DFT results

| crystal | symmetry | system | method | remark | result |
|---|---|---|---|---|---|
| La2Pd2O5 | P42/m | self-trapped electron | DFT (r2SCAN) | - | trapping energy 0.07 eV; trap level below the conduction band edge 0.68 eV; lattice deformation energy 0.61 eV; hopping activation energy E_a 0.07 eV |
| CsRbPtH2 | R3m, #160 | electron self-trapping | r2SCAN+rVV10 | no self-trapped carrier was found | trapping energy 0.00 eV |